rev-vdW-DF2 run on O-precovered Ru(0001) (11.8 O per nm²) with adsorbed SiH3, surface cell area 1.02 nm² (remark: this method missed its lab check on clean surfaces) finished: formation energy relative to SiH4(g) and H2(g) = -0.83 eV, adsorption energy penalty vs. the clean surface (positive = weaker binding) = 1.77 eV